harmonic transition-state theory on optB88-vdW//rev-vdW-DF2 predicts that NH₃* + Br* → NH₂* + HBr* on Si-terminated TaSi₂(101̄2) (remark: the same calculation in rev-vdW-DF2 missed its lab check on barriers) has a log10 of the forward reaction rate per site in s⁻¹ at unit coverages and 200 °C of 0.7, a log10 of the forward reaction rate per site in s⁻¹ at unit coverages and 300 °C of 2.9, a log10 of the forward reaction rate per site in s⁻¹ at unit coverages and 400 °C of 4.4 and a log₁₀(k_−1/s⁻¹), reverse step, per site with θ = 1 for each reacting adsorbate, T = 300 °C of 8.1.
harmonic transition-state theory on rev-vdW-DF2 gives the surface reaction MoO₂Cl₂_ads → MoO₂Cl_ads + Cl_ads on Mo(110) with 14.3 × 10¹⁴ cm⁻² of preadsorbed Zn (simulation cell of 1.12 nm² in the surface plane) (remark: this method missed its lab check on clean surfaces' barriers; may be too fast, as any rise to the separated fragments isn't counted) a decadic logarithm of the forward rate coefficient in s⁻¹ at 200 °C of 10.9, a decadic logarithm of the forward rate coefficient in s⁻¹ at 300 °C of 11.3, a decadic logarithm of the forward rate coefficient in s⁻¹ at 400 °C of 11.5 and a log₁₀ of the surface reaction probability per collision from the gas phase at 300 °C of 0.0.
harmonic transition-state theory on r²SCAN+rVV10//rev-vdW-DF2 predicts that the formation of CHCHCHCHCH(ad) from an adsorbed Cp ligand on (101̄1)-oriented ruthenium (remark: the same calculation in rev-vdW-DF2 missed its lab check on barriers) has a decadic logarithm of the forward rate coefficient in s⁻¹ at 200 °C of 7.2, a decadic logarithm of the forward rate coefficient in s⁻¹ at 300 °C of 8.2, a decadic logarithm of the forward rate coefficient in s⁻¹ at 400 °C of 8.9 and a 300 °C reverse rate constant, log10(k/s⁻¹) of 5.8.
harmonic transition-state theory on rev-vdW-DF2 gives CH₃CH₂CH₃(a) → CH₃CH₂CH₂(a) + H(a) on the Si-terminated (112) face of the tetragonal polymorph of WSi₂ (remark: this method missed its lab check on barriers) a decadic logarithm of the forward rate coefficient in s⁻¹ at 200 °C of -2.0, a decadic logarithm of the forward rate coefficient in s⁻¹ at 300 °C of 0.3, a decadic logarithm of the forward rate coefficient in s⁻¹ at 400 °C of 2.0, a log₁₀(k_−1/s⁻¹), reverse step, per site with θ = 1 for each reacting adsorbate, T = 300 °C of -6.3 and a log₁₀ of the surface reaction probability per collision from the gas phase at 300 °C of -12.1.
harmonic transition-state theory on r²SCAN+rVV10//rev-vdW-DF2 gives the reaction cyclo[CCH2CH2CHCHCH2CH2CH]* → cyclo[CCH2CH2CHCHCHCH2CH]* + H* on Al-terminated θ-CuAl2(001) (remark: the same calculation in rev-vdW-DF2 missed its lab check on barriers) a decadic logarithm of the forward rate coefficient in s⁻¹ at 200 °C of 0.1, a decadic logarithm of the forward rate coefficient in s⁻¹ at 300 °C of 2.3, a decadic logarithm of the forward rate coefficient in s⁻¹ at 400 °C of 3.9 and a log₁₀(k_−1/s⁻¹), reverse step, per site with θ = 1 for each reacting adsorbate, T = 300 °C of 5.5.
harmonic transition-state theory on rev-vdW-DF2 gives the reaction SiH2Cl2* → SiH2Cl* + Cl* on Co/Si-terminated CoSi(100) precovered with 8.5 Cl per nm² (simulation cell of 1.17 nm² in the surface plane) (remark: this method missed its lab check on clean surfaces' barriers; the surface itself rearranges; it may split as it lands; the layer rearranges into a higher form than its reference, and a lower one may exist) a decadic logarithm of the forward rate coefficient in s⁻¹ at 200 °C of -17.7, a decadic logarithm of the forward rate coefficient in s⁻¹ at 300 °C of -12.8 and a decadic logarithm of the forward rate coefficient in s⁻¹ at 400 °C of -9.4.
harmonic transition-state theory on optB88-vdW//rev-vdW-DF2 predicts that amidine formation on Rh(111) via Me-amd(ad) + CH₃CH₂OH(ad) → HMe-amd(ad) + CH₃CH₂O(ad) (HMe-amd: N,N'-dimethylacetamidine, Me-amd: N,N'-dimethylacetamidinate) (remark: the same calculation in rev-vdW-DF2 missed its lab check on barriers) has a log10 of the forward reaction rate per site in s⁻¹ at unit coverages and 200 °C of 9.3, a log10 of the forward reaction rate per site in s⁻¹ at unit coverages and 300 °C of 9.4, a log10 of the forward reaction rate per site in s⁻¹ at unit coverages and 400 °C of 9.5 and a log₁₀(k_−1/s⁻¹), reverse step, per site with θ = 1 for each reacting adsorbate, T = 300 °C of 10.8.
harmonic transition-state theory on rev-vdW-DF2 gives Hf(NH)I₂(ads) → HfI₂(ads) + NH(ads) on mixed-terminated (Hf/N) HfN(100) (remark: this method missed its lab check on barriers; the program warned about an electronic state) a decadic logarithm of the forward rate coefficient in s⁻¹ at 200 °C of -10.0, a decadic logarithm of the forward rate coefficient in s⁻¹ at 300 °C of -5.9, a decadic logarithm of the forward rate coefficient in s⁻¹ at 400 °C of -3.0 and a log₁₀(k_−1/s⁻¹), reverse step, per site with θ = 1 for each reacting adsorbate, T = 300 °C of 8.1.
harmonic transition-state theory on rev-vdW-DF2 gives the reaction TaCp(CO)4* + H* → Ta(CO)4* + CpH* on Al-terminated Al3Ta(110) (remark: this method missed its lab check on barriers; the surface itself rearranges; only an estimate, as no saddle converged) a log10 of the forward reaction rate per site in s⁻¹ at unit coverages and 200 °C of -5.5, a log10 of the forward reaction rate per site in s⁻¹ at unit coverages and 300 °C of -2.1, a log10 of the forward reaction rate per site in s⁻¹ at unit coverages and 400 °C of 0.3 and a log₁₀(k_−1/s⁻¹), reverse step, per site with θ = 1 for each reacting adsorbate, T = 300 °C of -9.9.
harmonic transition-state theory on optB88-vdW//rev-vdW-DF2 predicts that the reaction SiH(CH3)3* → SiH(CH3)2* + CH3* on Ni(111) (remark: the same calculation in rev-vdW-DF2 missed its lab check on barriers; it probably has a faster way to split) has a decadic logarithm of the forward rate coefficient in s⁻¹ at 200 °C of -2.2, a decadic logarithm of the forward rate coefficient in s⁻¹ at 300 °C of 0.1, a decadic logarithm of the forward rate coefficient in s⁻¹ at 400 °C of 1.7, a log₁₀(k_−1/s⁻¹), reverse step, per site with θ = 1 for each reacting adsorbate, T = 300 °C of -6.2 and a log₁₀ of the surface reaction probability per collision from the gas phase at 300 °C of -10.5.
harmonic transition-state theory on r²SCAN+rVV10//rev-vdW-DF2 gives the CCCC(a) → 2 C2(a) step on a tetragonal MoSi₂(112) slab with Si termination (remark: the same calculation in rev-vdW-DF2 missed its lab check on barriers; the saddle has no imaginary mode on a rigid slab; the surface itself rearranges; the barrier may be too low, as DFT didn't follow the whole path) a decadic logarithm of the forward rate coefficient in s⁻¹ at 200 °C of -5.8, a decadic logarithm of the forward rate coefficient in s⁻¹ at 300 °C of -2.3, a decadic logarithm of the forward rate coefficient in s⁻¹ at 400 °C of 0.2 and a log₁₀(k_−1/s⁻¹), reverse step, per site with θ = 1 for each reacting adsorbate, T = 300 °C of 5.3.
harmonic transition-state theory on r²SCAN+rVV10//rev-vdW-DF2 gives the reaction Al(iPr-amd)(CH3)* → Al(iPr-amd)* + CH3* on Cu(111) (iPr-amd: N,N'-diisopropylacetamidinate) (remark: the same calculation in rev-vdW-DF2 missed its lab check on barriers) a decadic logarithm of the forward rate coefficient in s⁻¹ at 200 °C of 6.8, a decadic logarithm of the forward rate coefficient in s⁻¹ at 300 °C of 7.9, a decadic logarithm of the forward rate coefficient in s⁻¹ at 400 °C of 8.7 and a log₁₀(k_−1/s⁻¹), reverse step, per site with θ = 1 for each reacting adsorbate, T = 300 °C of 9.3.
harmonic transition-state theory on RPBE//rev-vdW-DF2 gives chlorine abstraction by the Si-terminated CoSi₂(111) surface (SiCl₂N(C(CH₃)(NCH(CH₃)₂))(CH(CH₃)₂)* → SiClN(C(CH₃)(NCH(CH₃)₂))(CH(CH₃)₂)* + Cl*) a decadic logarithm of the forward rate coefficient in s⁻¹ at 200 °C of 8.7, a decadic logarithm of the forward rate coefficient in s⁻¹ at 300 °C of 9.5, a decadic logarithm of the forward rate coefficient in s⁻¹ at 400 °C of 10.1 and a log₁₀(k_−1/s⁻¹), reverse step, per site with θ = 1 for each reacting adsorbate, T = 300 °C of 7.7.
harmonic transition-state theory on r²SCAN+rVV10//rev-vdW-DF2 predicts that TiCl₄(ad) + Al(CH₃CH(CH₂)CH₃)2(ad) → TiCl₃(ad) + Al(CH₃CH(CH₂)CH₃)2Cl(ad) on Al₃Ti(110) (Al-terminated) (remark: the same calculation in rev-vdW-DF2 missed its lab check on barriers; further bonds break past the saddle) has a log10 of the forward reaction rate per site in s⁻¹ at unit coverages and 200 °C of 5.5, a log10 of the forward reaction rate per site in s⁻¹ at unit coverages and 300 °C of 6.7 and a log10 of the forward reaction rate per site in s⁻¹ at unit coverages and 400 °C of 7.5.
harmonic transition-state theory on optB88-vdW//rev-vdW-DF2 predicts that H atom transfer from adsorbed CH₃C to the Si-terminated C54-TiSi₂(111) surface, leaving CH₂C* (remark: the same calculation in rev-vdW-DF2 missed its lab check on barriers) has a decadic logarithm of the forward rate coefficient in s⁻¹ at 200 °C of 6.3, a decadic logarithm of the forward rate coefficient in s⁻¹ at 300 °C of 7.3, a decadic logarithm of the forward rate coefficient in s⁻¹ at 400 °C of 8.0 and a log₁₀(k_−1/s⁻¹), reverse step, per site with θ = 1 for each reacting adsorbate, T = 300 °C of 8.8.
harmonic transition-state theory on r²SCAN+rVV10//rev-vdW-DF2 predicts that splitting of chemisorbed CH₃CH(CH₃)NH into adsorbed CH₃CH(CH₃)N and a hydrogen adatom on Si-terminated NiSi₂(111) (remark: the same calculation in rev-vdW-DF2 missed its lab check on barriers) has a decadic logarithm of the forward rate coefficient in s⁻¹ at 200 °C of -5.2, a decadic logarithm of the forward rate coefficient in s⁻¹ at 300 °C of -2.1, a decadic logarithm of the forward rate coefficient in s⁻¹ at 400 °C of 0.1 and a log₁₀(k_−1/s⁻¹), reverse step, per site with θ = 1 for each reacting adsorbate, T = 300 °C of 7.9.